Task: estimate the HSE result for a strontium–vacancy defect pair (Sr_Zr–V_O) in monoclinic ZrO2 in P2_1/c, monoclinic (in its lowest form at each charge) (remark: the supercell may bias an open shell's anisotropy; not checked against measurements).
Answer: dE_f/dε_∥ ((001) biaxial strain, tension positive, charge state -1, EF = E_VBM) -190 meV/% and strain coefficient of the formation energy for uniaxial stress along [100], tension positive, charge state q = -1, EF = VBM -68 meV/%

Q: What does r²SCAN give for a Ga atom (bonded to 5 O; 3.91 Å from the defect) at an O vacancy (charge +2; the missing O was bonded to 3 In and 1 Ga; nearest metals Ga at 1.8 Å, In at 2.1 Å, In at 2.1 Å, In at 2.6 Å and Ga at 3.8 Å) in amorphous oxide of In and Ga in the atomic ratio 2:1 (remark: such values missed their lab check; a learned potential made the glass; includes a lasting rearrangement of the glass)?
A: The ⁷¹Ga quadrupolar coupling constant C_Q is 7.7 MHz and the electric field gradient asymmetry parameter is 0.64.

Q: What does rev-vdW-DF2 give for atomically adsorbed chlorine on Br-covered NbSi2(10-12) (Si-terminated, initial Br coverage 6.5 per nm²) (1.53 nm² cell) (remark: this method missed its lab check on clean surfaces; the surface itself rearranges)?
A: The ΔE_ads (negative for stable adsorption) is -3.00 eV and the weakening of adsorption relative to the clean surface (positive if weaker) is 0.73 eV.

Task: estimate the PBEsol on rescaled r²SCAN geometries result for Cl bound to the N vacancy in Ti2N in P4_2/mnm, tetragonal (Cl next to 6 Ti, including the vacancy's formation, Cl taken from HCl with release of H2, removed N referred to the pure element) (remark: not checked against measurements).
Answer: solution energy E_sol excluding zero-point energy 4.93 eV and solution energy including r2SCAN zero-point energy 4.95 eV

Q: What does harmonic transition-state theory on r²SCAN+rVV10//rev-vdW-DF2 give for *CH3CH(CH3)OH → *CH3CH(CH3)O + *H on the Si/Ti-terminated Ti5Si3(0001) facet (remark: the same calculation in rev-vdW-DF2 missed its lab check on barriers; run without spin, with rev-vdW-DF2's change with spin added; the program warned about an electronic state; the saddle is mainly another motion than the bond's breaking)?
A: The 200 °C forward rate constant, log10(k/s⁻¹) is 11.8, the 300 °C forward rate constant, log10(k/s⁻¹) is 11.8, the 400 °C forward rate constant, log10(k/s⁻¹) is 11.8, the log10 of the backward rate constant in site⁻¹ s⁻¹ at 300 °C and unit coverages is -15.6 and the log10 of the reactive uptake coefficient per gas-surface collision at T = 300 °C is 0.0.

Task: estimate the r²SCAN result for an O atom (bonded to 1 In and 2 Ga; 1.74 Å from the defect) at interstitial H (charge -1; as a hydroxyl; nearest metals In at 2.5 Å, Ga at 2.6 Å, Ga at 2.6 Å, In at 3.0 Å and Ga at 3.2 Å) in amorphous oxide of In and Ga in the atomic ratio 1:5 (remark: not checked against measurements; a learned potential made the glass; metals trap two of the electrons, and in HSE06 such forms are almost never as stable as charge +1; without the cell's charged background, about 0.2 eV higher per unit of positive charge; with the core hole its sign may differ).
Answer: initial-state ΔBE(O 1s) vs. the O mean in the defect-free film 0.18 eV and initial-state chemical shift of the O 1s XPS binding energy from the same atom's defect-free value -0.09 eV

Task: estimate the RPBE on r²SCAN geometries result for Pt_Mo substitutional defect in amorphous Mo2C (mean over sites) (remark: not checked against measurements; a learned potential made the glass; some hops differ from the host atom's; sites were chosen for an easy hop of the host's atom).
Answer: solute–vacancy binding energy for an adjacent Mo vacancy (positive = attraction) 0.43 eV and vacancy-hop activation energy relative to Mo self-diffusion (migration barrier difference minus binding energy) -0.64 eV

Q: What does HSE06 ΔSCF on r²SCAN+rVV10 geometries give for a surface Hf atom (bonded to 5 O, and to 3 F of the adsorbate; 1.1 Å below the adsorbate-free surface's top heavy atom) beside intact adsorbed WF6 on HfO2(001) (monoclinic, clean surface) (coverage 0.95 per nm²) (remark: its lab check passed, but had no case like this; the surface is metastable, as it has a lower form; its calibration, in a metal, may not carry over; at best metastable, as a reacted form is lower; a bond of the surface opens; less sure for a transition metal in a compound)?
A: The Hf 4f7/2 binding energy (referenced to the vacuum level of the adsorbate-free surface, calibrated to one measured line) is 22.73 eV.

Task: estimate the PBEsol ΔSCF on HSE06 geometries result for an In atom (bonded to 4 O at 2.16 to 2.34 Å and 1 Ga at 2.77 Å; 1.9 Å from the defect's centre; 6.3 Å into the amorphous InGaZnO4 from the other interface) at an O vacancy (charge 0; 6.3 Å into the amorphous InGaZnO4 from the interface) in a stack of a-HfO2 on a-InGaZnO4 (remark: atoms' shifts narrowly missed their lab check; one small model of the interface; includes a wider rearrangement of the stack).
Answer: In 3d BE shift vs. the same atom without the defect -0.05 eV, initial-state term of ΔEB(In 3d) relative to the same atom in the defect-free model 0.29 eV and ΔEB^final(In 3d), screening term only, vs. the same atom without the defect -0.34 eV

Task: estimate the DD-PBE0 on r²SCAN geometries result for an extra In atom in amorphous WO3 (Fermi level at mid-gap) (remark: not checked against measurements; a learned potential made the glass).
Answer: most stable charge state 3 e

Q: What does r²SCAN+rVV10 give for the reaction Si-N + HBr → Si-Br + H-N of one molecule with one Si-N bond in amorphous SiOCN with 11% H (modelled as Si40O40N18C10H14) (at one 1.73 Å bond picked as typical, with the attacked Si bonded to 3 O and 1 N, and the leaving N to 3 Si at angles of 115° and 122° to the bond) (remark: the glass is a bond-switching model)?
A: The ZPE correction to the energy of the reactant complex (relative to the isolated molecule and pristine glass) is 0.05 eV and the ZPE correction to the reaction energy (from the gas-phase molecule and pristine glass) is 0.16 eV.

Q: What does LAK on r²SCAN geometries give for an O atom (bonded to 3 In; 2.67 Å from the defect) at an O vacancy with one H 2.3 Å away (charge +1; as H on metal; the missing O was bonded to 1 In, 1 Ga and 2 Zn; the metals nearest to the vacant site are Ga at 2.0 Å, Zn at 2.2 Å, Zn at 2.4 Å, In at 3.0 Å and Ga at 3.1 Å) in am-InGaZnO4 (remark: such values missed their lab check; a learned potential made the glass)?
A: The C_Q (e²qQ/h) of ¹⁷O is 4.44 MHz.

Q: What does HSE06 ΔSCF on r²SCAN+rVV10 geometries give for a C atom (bonded to F and 2 C, and to Al of the surface) of intact adsorbed hexafluorobutadiene on clean AlN(10-10) (coverage 1.08 per nm²) (remark: not checked against measurements; at best metastable, as a reacted form is lower)?
A: The core-level shift of C 1s relative to C bonded to 2 C and F in gaseous C4F6 is -2.82 eV.

Q: What does PBE0-D3(BJ) on r²SCAN+rVV10 geometries give for one NO molecule in reduced-density amorphous SiO2 (at one cell's lowest site, centred 3.27 Å from the nearest atom of the undisturbed glass, closest contact N to O 3.06 Å) (remark: not checked against measurements; the glass is a bond-switching model; the search can miss sites where the gas takes an electron or reacts)?
A: The binding energy of the dissolved species in the host (free gas as zero, negative if bound) is -0.30 eV.

Q: What does HSE give for Co on Al's site in YAG (Y3Al5O12) in Ia-3d (on the 16a site with 6 O neighbours at a mean 1.92 Å, with the pure elements as reservoirs) (remark: a hybrid suits this metal reservoir poorly; not checked against measurements)?
A: The midgap formation energy is 4.68 eV, the ground-state defect charge for EF − EV = Eg/2 is -1 e, the defect formation energy at the valence band maximum (q = +1) is 3.59 eV and the defect formation energy at the valence band maximum (q = -1) is 7.82 eV.

Q: What does LAK on r²SCAN geometries give for an In atom (neighbours O at 2.07, 2.09, 2.18 and 2.21 Å; nearest metal Zn at 2.99 Å; 2.61 Å from the defect) at an O vacancy holding one H (charge 0; as H on metal; the missing O was bonded to 2 In and 2 Zn; nearest metals In at 2.0 Å, Zn at 2.1 Å, Zn at 2.3 Å, In at 2.6 Å and Zn at 2.7 Å) in amorphous oxide of In and Zn in the atomic ratio 1:3 (remark: not checked against measurements; a learned potential made the glass; it may ionize in a larger cell; the isotropic part lacks core polarization; this form is never the stable one in HSE06)?
A: The ¹¹⁵In Fermi contact hyperfine coupling is 1004 MHz, the principal value of A(¹¹⁵In) with the smallest magnitude is 953 MHz, the ¹¹⁵In hyperfine interaction along the principal axis of second-strongest coupling is 955 MHz and the strongest principal hyperfine coupling to the indium-115 nucleus is 1102 MHz.

Task: estimate the rev-vdW-DF2 result for H loss from adsorbed Mo(NH3)(CO)5 to give Mo(NH2)(CO)5* and H* on β-Mo2N(001) with Mo/N termination (remark: this method puts whole depositions too far uphill).
Answer: ΔE_rxn (species adsorbed separately) 0.20 eV

Q: What does harmonic transition-state theory on r²SCAN+rVV10//rev-vdW-DF2 give for the elementary step SiH3N(CH3)2* → SiH2N(CH3)2* + H* on CoSi2(111) (Si termination) with 1,4-diisopropyl-1,4-diazabutadiene pre-adsorbed at 0.7 per nm² (1.49 nm² cell, iPr-dad: 1,4-diisopropyl-1,4-diazabutadiene) (remark: the same calculation in rev-vdW-DF2 missed its lab check on clean surfaces' barriers; any barrier to entering the layer is left out; the saddle is mainly another motion than the bond's breaking; may be too fast, as any rise to the separated fragments isn't counted)?
A: The log10 γ (reaction probability per gas-phase collision with the surface, no blocking by the layer, 300 °C) is -1.4.

Task: estimate the HSE06-D3(BJ)//r²SCAN+rVV10 result for the reaction Zn(acnac)* + F* + Hacnac(g) → Zn(acnac)2* + HF(g) (acnac = 4-iminopent-2-en-2-olate) at a top Zn atom (originally bonded to 4 F and 1 O) on fluorinated wurtzite ZnO(10-10), with 11.9 F per nm² (1.34 nm² cell) (remark: not checked against measurements; the surface is metastable, as it has a lower form).
Answer: ΔE_rxn for the ligand-uptake step -0.74 eV

Task: estimate the r²SCAN result for an O vacancy–H complex in the interface region of Al2O3 on the As-terminated (001) surface of GaAs (1.8 Å into the amorphous Al2O3 from interface 1, the upper As-terminated (001) face of GaAs against Al2O3) (remark: one site in one model; one charge is only metastable; its depth differs with its charge; the same calculation in HSE06 missed its lab check).
Answer: thermodynamic charge transition level ε(0/-1) referenced to the GaAs valence band maximum -0.54 eV

Task: estimate the LAK ΔSCF on r²SCAN geometries result for an In atom (neighbours O at 2.15, 2.18, 2.20 and 2.33 Å; H at 1.74 Å; nearest metal Zn at 3.33 Å; 1.74 Å from the defect) at interstitial H (charge -1; as H on metal; nearest metals In at 1.7 Å, Zn at 2.2 Å, Ga at 3.0 Å, In at 3.1 Å and In at 3.5 Å) in amorphous 10:1:1 indium-gallium-zinc oxide (remark: not checked against measurements; a learned potential made the glass; usually not the lowest form at this charge; includes a lasting rearrangement of the glass; without the cell's charged background, about 0.2 eV higher per unit of positive charge).
Answer: ΔEB(In 3d) with respect to the pristine-film In average 0.33 eV

Q: What does DD-RSH-CAM give for a gold interstitial in ZnTe (remark: a lower state may be missing; a charge may not be stable; this method missed its lab check on levels)?
A: The ZPL for capture of a valence-band hole (initial charge state 0) is 1.98 eV, the E_rel (h⁺ capture at q = 0) is 0.27 eV, the mean phonon energy of the q → q + 1 hole-capture transition with q = 0 is 18 meV, the classical barrier for nonradiative hole capture in charge state 0 is 2.67 eV, the emission peak energy for radiative hole capture in charge state 0 is 1.71 eV and the emission bandwidth at 300 K for hole capture by a center of charge 0 is 0.29 eV.

Task: estimate the PBEsol on r²SCAN geometries result for gallium diffusing by the vacancy mechanism in Ni2Si in Pnma, orthorhombic (on Ni's site, paired with a vacancy of Ni, axes b < a < c) (remark: not checked against measurements).
Answer: vacancy–solute binding energy, positive for attraction 0.24 eV

Q: What does optB88-vdW//rev-vdW-DF2 give for HCOOH* → COOH* + H* on acac-precovered Rh(111) (1.3 acac/nm²) (1.57 nm² cell, acac: acetylacetonate) (remark: the same calculation in rev-vdW-DF2 missed its lab check on clean surfaces' barriers; any barrier to entering the layer is left out)?
A: The Ea,app (from the gas-phase reactant) is -0.30 eV.